{"formula": "Ba4Te3Se", "sg": "Cmmm", "xc": "r2SCAN+rVV10", "1D u_rms(Ba) at 0 K [angstrom]": 0.041, "1D u_rms(Te) at 0 K [angstrom]": 0.042, "1D u_rms(Se) at 0 K [angstrom]": 0.049}
{"formula": "SbBO4", "sg": "I41/amd", "xc": "r²SCAN", "1D u_rms(Sb) at 0 K [angstrom]": 0.027, "1D u_rms(B) at 0 K [angstrom]": 0.049, "1D u_rms(O) at 0 K [angstrom]": 0.050}